cubic NbPtIn (F-43m) by HSE06 (remark: doubtful: it includes the strain energy of another functional's geometry) => E_form -0.6 eV atom⁻¹
triclinic AgCdVSO3 (P1) by HSE06 (remark: doubtful) => electron effective mass m* 0.87 m_0
hexagonal BaO (P6_3mc) by WC => computed energy gap 2.2 eV; vs experiment: BaO (NaCl structure, Fm-3m): band gap 3.98 eV (2 K, direct, at X)
rhombohedral PbSc2RuO6 (R3) by MACE-MPA-0 (machine-learned potential) => cell volume per atom 13 Å^3/atom
trigonal CaBiPO6 (P312) by r2SCAN => E_form -1.9 eV atom⁻¹
monoclinic Cs2Ag2Cd2Te3Se (C2) by PBEsol (remark: doubtful) => mean clamped-ion dielectric constant 7.340, long-wavelength refractive index n_∞ averaged over polarisation directions 2.709
rhombohedral Mg5SSeTe3 (R3m), +0.8% uniaxial strain along [0001] by PBEsol => static relative permittivity 8
rhombohedral CaZn3SeTe3 (R3m) by r2SCAN+D3(BJ)-ATM => computed energy gap 1.8 eV
trigonal ordered Hf0.2Zr0.8Se2 (P-3m1), +2% uniaxial strain along [11-20] by r2SCAN+rVV10 => strain energy 3.438 meV per atom, uniaxial stress (tension positive) 2.128 GPa
InRhPdZn (F-43m) by WC => cell volume per atom 15 Å^3/atom
cubic K3SeO4H (P-43m) by PBEsol => static relative permittivity 6
GeF4 (I-43m) by LDA (remark: without LO-TO splitting) => maximum zone-center phonon frequency (no LO-TO splitting) 747 1/cm
ScRhCoCd (Imm2) by r2SCAN => magnetic moment per atom 0.2 μB per atom
rhombohedral RbSe3Br (R3m) by PBEsol+D3(BJ) (remark: doubtful: it includes the strain energy of another functional's geometry) => E_form -0.4 eV atom⁻¹
orthorhombic WRhPt (Imm2) by PET-OMAD-S (machine-learned potential) => E_form -0.3 eV atom⁻¹
hexagonal Ti6Al2P (P-62m) by MS-PBEl => near-Fermi-level density of states (DOS, window half-width ≈ 0.2 eV) 0.767 states/eV per atom
monoclinic Nb2ZnCl6 (C2/m), on the lattice of Nb2CdCl6 by rVV10 => minimum optical phonon frequency ω_min at the Γ point (imaginary modes negative) 62.11 1/cm
rhombohedral ScInS2 (R-3m) by PBEsol => C33 111.3 GPa, C44 28.21 GPa, Poisson's ratio (Voigt–Reuss–Hill average) 0.258, speed of sound (longitudinal, polycrystalline) 4.728 km s⁻¹, S-wave velocity of the polycrystalline material 2.701 km s⁻¹, Debye temperature from elastic constants 321.0 K
orthorhombic Al3P2As (Imm2), at 3 GPa by r2SCAN => minimum optical phonon frequency ω_min at the Γ point (imaginary modes negative) 115.7 1/cm, direction-averaged lattice contribution to the thermal conductivity at 300 K 54.84 W/m-K, average lattice thermal conductivity of the isotopically pure crystal at 300 K 54.84 W/m-K
cubic CrMn2Ni (Fm-3m) by PBEsol (remark: doubtful; without LO-TO splitting) => maximum zone-center phonon frequency (no LO-TO splitting) 259 1/cm
tetragonal Zr5Pt3 (P-4m2) by PET-MAD-S 1.6 (machine-learned potential) => B_0 130 GPa
monoclinic MgCd2HgS4 (Pm), +1.2% uniaxial strain along [001] by LDA => strain energy 0.477 meV per atom, uniaxial stress (tension positive) 0.607 GPa
IrRhZnGa (F-43m) by optB86b-vdW => C44 108.1 GPa, Poisson's ratio (Voigt–Reuss–Hill average) 0.310, speed of sound (longitudinal, polycrystalline) 5.109 km s⁻¹, S-wave velocity of the polycrystalline material 2.678 km s⁻¹, Debye temperature from elastic constants 373.3 K
cubic Cs2HfBr6 (Fm-3m), on the lattice of Cs2HfI6 by r2SCAN => computed min. direct gap 3.853 eV